Calculated properties

A Zr substitutional on Al adjacent to a Zr substitutional on Al in alpha-alumina (R-3c) (lowest-energy configuration for each charge state) was studied in HSE06 (remark: the spin is unsure; not checked against measurements), where its lowest principal elastic dipole moment at charge 0 (positive sign: defect expands the lattice) equals 27.4 eV, its second-largest principal component of the elastic dipole tensor for charge state 0 (positive if the defect expands the lattice) equals 42.3 eV and its elastic dipole tensor, max. principal value (q = 0, > 0 for expansion) equals 42.3 eV. Substitutional Se adjacent to substitutional Se in diamond cubic silicon (Fd-3m) (lowest-energy configuration for each charge state) was studied in HSE06, where its lowest principal elastic dipole moment at charge 0 (positive sign: defect expands the lattice) equals 3.8 eV, its second-largest principal component of the elastic dipole tensor for charge state 0 (positive if the defect expands the lattice) equals 3.8 eV and its elastic dipole tensor, max. principal value (q = 0, > 0 for expansion) equals 8.0 eV. Within HSE06, Be on Si's site next to P on Si's site in 4H-SiC (P63mc) (in its lowest form at each charge) (remark: not checked against measurements) is found to have a lowest principal elastic dipole moment at charge 0 (positive sign: defect expands the lattice) of -6.3 eV, a second-largest principal component of the elastic dipole tensor for charge state 0 (positive if the defect expands the lattice) of -3.8 eV and an elastic dipole tensor, max. principal value (q = 0, > 0 for expansion) of -2.9 eV. A Ga vacancy adjacent to a Sc substitutional on Ga in wurtzite gallium nitride (P63mc) (lowest-energy configuration for each charge state) was studied in DD-r²SCAN (remark: not checked against measurements), where its algebraically smallest eigenvalue of P_ij, the elastic dipole tensor, in the -1 charge state with E_F at the valence-band edge (positive if the crystal expands) equals 6.7 eV, its elastic dipole tensor, middle principal component, q = -1, E_F at VBM, positive if the defect expands the lattice equals 12.0 eV and its most positive principal value of the elastic dipole tensor for charge state -1, Fermi level pinned at the VBM (positive for an expansive defect) equals 13.3 eV. Within HSE06, a H interstitial adjacent to a Ca substitutional on Zr in monoclinic zirconia (lowest-energy configuration for each charge state) (remark: the pair may not be bound; not checked against measurements) is found to have an algebraically smallest eigenvalue of P_ij, the elastic dipole tensor, in the -3 charge state with E_F at the valence-band edge (positive if the crystal expands) of 5.3 eV, an elastic dipole tensor, middle principal component, q = -3, E_F at VBM, positive if the defect expands the lattice of 12.5 eV and a most positive principal value of the elastic dipole tensor for charge state -3, Fermi level pinned at the VBM (positive for an expansive defect) of 22.5 eV. Within HSE06, Sc on Hf's site next to Ta on Hf's site in monoclinic HfO2 (P21/c) (in its lowest form at each charge) (remark: the supercell may bias an open shell's anisotropy; not checked against measurements) is found to have an algebraically smallest eigenvalue of P_ij, the elastic dipole tensor, in the +1 charge state with E_F at the valence-band edge (positive if the crystal expands) of -8.4 eV, an elastic dipole tensor, middle principal component, q = +1, E_F at VBM, positive if the defect expands the lattice of -3.0 eV and a most positive principal value of the elastic dipole tensor for charge state +1, Fermi level pinned at the VBM (positive for an expansive defect) of -2.2 eV. Within HSE06, F on O's site next to Sr on La's site in hexagonal La2O3 (P-3m1) (in its lowest form at each charge) (remark: the pair may not be bound; not checked against measurements) is found to have an algebraically smallest eigenvalue of P_ij, the elastic dipole tensor, in the -2 charge state with E_F at the valence-band edge (positive if the crystal expands) of 3.2 eV, an elastic dipole tensor, middle principal component, q = -2, E_F at VBM, positive if the defect expands the lattice of 9.0 eV and a most positive principal value of the elastic dipole tensor for charge state -2, Fermi level pinned at the VBM (positive for an expansive defect) of 9.6 eV. C on Si's site next to Ga on Si's site in α-quartz SiO2 (P3221) (in its lowest form at each charge) was studied in HSE06 (remark: not checked against measurements), where its algebraically smallest eigenvalue of P_ij, the elastic dipole tensor, in the -1 charge state with E_F at the valence-band edge (positive if the crystal expands) equals -7.7 eV, its elastic dipole tensor, middle principal component, q = -1, E_F at VBM, positive if the defect expands the lattice equals -5.6 eV and its most positive principal value of the elastic dipole tensor for charge state -1, Fermi level pinned at the VBM (positive for an expansive defect) equals 0.3 eV. Within HSE06, a La substitutional on Ca adjacent to a La substitutional on Ca in alpha-calcium fluoride (lowest-energy configuration for each charge state) (remark: the supercell may bias an open shell's anisotropy; not checked against measurements) is found to have an algebraically smallest eigenvalue of P_ij, the elastic dipole tensor, in the +1 charge state with E_F at the valence-band edge (positive if the crystal expands) of 9.2 eV, an elastic dipole tensor, middle principal component, q = +1, E_F at VBM, positive if the defect expands the lattice of 11.0 eV and a most positive principal value of the elastic dipole tensor for charge state +1, Fermi level pinned at the VBM (positive for an expansive defect) of 12.7 eV.